First-principles data

Crystal, Space group, System, Functional, Remark, Result
TiBiAl2O6, R3, "Ru substituting for Ti, 1 in 4", r2SCAN, -, spin polarization near the Fermi level 53.40 %; total magnetization of the cell 2 Bohr magnetons; largest local magnetic moment (spin contribution) 0.539 Bohr magnetons
SrMoF6, R-3, "Bi at the Mo position, 1 out of 4", r2SCAN, -, spin polarization near the Fermi level 99.95 %; total magnetization of the cell 5 Bohr magnetons; largest local magnetic moment (spin contribution) 1.050 Bohr magnetons
FeCo4Pt5(110) slab, Pmmm, d_slab = 4.3 Å, r2SCAN, doubtful, spin polarization near the Fermi level -65.26 %
Sr4RuFe3O12, P4/mmm, "neutral B interstitial, cell size N_atoms = 40", r2SCAN, -, spin polarization near the Fermi level -76.72 %; largest local magnetic moment (spin contribution) 3.751 Bohr magnetons
Ti6MoCo5, C2/m, "Al substituting for Co (site 2 of 3), 1 in 15", r2SCAN, -, spin polarization near the Fermi level 52.36 %; largest local magnetic moment (spin contribution) 1.404 Bohr magnetons
BaMnIrAs2, I-4m2, "(100) surface, 7.9 Å film", PBEsol, not the ground state; doubtful, spin polarization near the Fermi level 5.70 %
4Hb-TaSe2, P63/mmc, "V substituting for Ta (site 2 of 2), 25% V", LDA, doubtful, spin polarization near the Fermi level -6.23 %; total magnetization of the cell 0.743 Bohr magnetons
YHf2N3, -, "film, in (11-20) orientation,, thickness: approx. 10 Å, indexing: ordered cell, substitution: Er for outermost Y", PBEsol, doubtful, spin polarization near the Fermi level -41.28 %
SrLa2Ni9, R-3m, "neutral Ni vacancy (site 2 of 3), 36-atom cell", r2SCAN, -, spin polarization near the Fermi level -34.02 %; largest local magnetic moment (spin contribution) 0.460 Bohr magnetons
Sc2FePt, Fm-3m, "neutral O interstitial, cell size N_atoms = 32", HSE06, -, spin polarization near the Fermi level -20.61 %; largest local magnetic moment (spin contribution) 2.829 Bohr magnetons
SrCo2Ga2(100) slab, I4/mmm, d_slab = 4.1 Å, HISS, doubtful, spin polarization near the Fermi level -0.56 %
TiIr2RhAl4(11-20) slab, R-3m, d_slab = 4.3 Å, HISS, not the ground state, spin polarization near the Fermi level -10.50 %; largest local magnetic moment (spin contribution) 0.814 Bohr magnetons